DFT results

r2SCAN run on Li3SbS3 (R-3, no. 148), +2% biaxial strain in the (0001) plane finished: electron effective mass = 1.13 electron masses
PBEsol run on HgMgSe2 (Cmc21), on the lattice of CdMgSe2 finished: electron effective mass = 0.20 electron masses
mBJ run on Nb2SbO7F (Cmmm, no. 65) finished: electron effective mass = 0.38 electron masses
PBEsol+D3(BJ) run on Bi2Te3 (P-3m1, no. 164), +2% biaxial strain in the (0001) plane finished: electron effective mass = 0.11 electron masses; vs experiment: unstrained Bi2Te3 (tetradymite, R-3m): electron mass = 0.58 m_e (density-of-states)
r2SCAN run on smithsonite (ZnCO3) finished: electron effective mass = 0.67 electron masses
PBEsol run on BaLaNiSbO6 (Cm), at 2 GPa (remark: doubtful) finished: electron effective mass = 1.67 electron masses
r2SCAN run on Sc2SbPO6 (R3m, no. 160) finished: electron effective mass = 1.15 electron masses
r2SCAN run on RbCN (R3m), on the lattice of KCN finished: electron effective mass = 0.76 electron masses